DFT results

Compound & Space group & System & Method & Remark & Result \\
\hline
CdAg2O4 & I4_1/a, #88 & - & DFT-r2SCAN & - & average on-site harmonic force constant for silver 400 N/m; average on-site harmonic force constant for cadmium 93 N/m; average on-site harmonic force constant for oxygen 192 N/m \\
Zr5Si3N & P6_3/mcm, #193 & - & DFT-r2SCAN & - & rms Fermi velocity 0.38 ×10⁶ m/s; logarithmic average phonon frequency ω_log 14 meV; Allen–Dynes root-mean-square phonon frequency ω_2 21 meV; λ⟨ω²⟩ 210 meV²; median phonon energy weighted by α²F(ω)/ω 15 meV; energy of the highest-frequency phonon mode 72 meV \\
Cr3Ag2SbS8 & R-3m, #166 & 300 K & DFT-r2SCAN & - & phonon thermal conductivity (κ_ph) 4.6 W/(m K); lattice thermal conductivity κ_l in the absence of isotopic disorder 4.7 W/(m K); κ_L at 100 nm grain size 2.7 W/(m K); phonon thermal diffusivity D_ph 2.4 mm²/s; constant-volume volumetric heat capacity ρc_v 1.89 MJ/(m³ K); C_v-weighted anharmonic phonon linewidth as % of frequency 1.2 \\
chalcopyrite ZnGeSb2 & I-42d & electrons & r²SCAN + SOC & The undoped crystal's own electrons and holes change the coefficient by 10 μV/K or more up to 10¹⁸ per cm³ at 300 K, up to 10¹⁹ at 600 K and up to 10²⁰ at 900 K, and the second set's often at heavier doping and lower temperature too. Those values hang on the gap, and on giving electrons and holes the same relaxation time. r2SCAN usually makes a gap too narrow. HSE06 gives these bands a gap of 0.47 eV & S at carrier concentration 1e+18 cm⁻³ and T = 300 K -244 μV/K; S at carrier concentration 1e+19 cm⁻³ and T = 300 K -188 μV/K; S at carrier concentration 1e+20 cm⁻³ and T = 300 K -89 μV/K; S at carrier concentration 1e+21 cm⁻³ and T = 300 K -33 μV/K \\
TiNaRb2F6 & Immm, #71 & - & r²SCAN+U and HSE06 & - & ε(0) 7 \\
HoB2C2 & P4/mbm, #127 & electrons & DFT-HSE06 & - & S at carrier concentration 1e+18 cm⁻³ and T = 300 K -5 μV/K; S at carrier concentration 1e+19 cm⁻³ and T = 300 K -5 μV/K; S at carrier concentration 1e+20 cm⁻³ and T = 300 K -5 μV/K; S at carrier concentration 1e+21 cm⁻³ and T = 300 K -4 μV/K \\
TiFeSbO6 & P4_2nm, #102 & - & r²SCAN+U & - & rms thermal displacement of O atoms parallel to c at 298 K 0.064 Å; rms displacement of O perpendicular to c at 298 K 0.074 Å \\
PtSe4 & P2_1/c, #14 & holes & HSE06 + SOC & - & S at carrier concentration 1e+18 cm⁻³ and T = 600 K -14 μV/K; S at carrier concentration 1e+19 cm⁻³ and T = 600 K -10 μV/K; S at carrier concentration 1e+20 cm⁻³ and T = 600 K 21 μV/K; S at carrier concentration 1e+21 cm⁻³ and T = 600 K 54 μV/K \\
InCuBaF7 & C2/c, #15 & - & r²SCAN and HSE06 & - & strongest IR peak position 515 cm⁻¹; I_IR of the strongest band 213 km/mol; total integrated IR intensity 2062 km/mol; maximum polar-mode LO frequency ω_LO 571 cm⁻¹ \\
SnBeAsP & I2_12_12_1, #24 & - & r²SCAN + SOC & The undoped crystal's own electrons and holes change the coefficient by 10 μV/K or more up to 10¹⁸ per cm³ at 900 K, and the second set's often at heavier doping and lower temperature too. Those values hang on the gap, and on giving electrons and holes the same relaxation time. r2SCAN usually makes a gap too narrow. HSE06 gives these bands a gap of 1.33 eV & undoped electrical conductivity over relaxation time along the a axis at 600 K 0.00054 ×10¹⁸ per Ω m s; undoped electrical conductivity over relaxation time along the a axis at 900 K 0.024 ×10¹⁸ per Ω m s; intrinsic electrical conductivity in the b direction divided by the relaxation time at 600 K 0.00052 ×10¹⁸ per Ω m s; intrinsic electrical conductivity in the b direction divided by the relaxation time at 900 K 0.024 ×10¹⁸ per Ω m s; σ_cc/τ at zero doping and T = 600 K 0.00023 ×10¹⁸ per Ω m s; σ_cc/τ at zero doping and T = 900 K 0.011 ×10¹⁸ per Ω m s \\
Sn2GeF6 & P-1, #2 & electrons & HSE06 + SOC & - & peak thermoelectric power factor per relaxation time at room temperature 6.8 ×10¹⁰ W/(m K² s); peak thermoelectric power factor per relaxation time at 600 K 19 ×10¹⁰ W/(m K² s); peak thermoelectric power factor per relaxation time at 900 K 26 ×10¹⁰ W/(m K² s) \\
Ni2ScSi2 & I4/mmm, #139 & - & DFT-r2SCAN & - & electron-phonon resistivity at 300 K 16 μΩ cm \\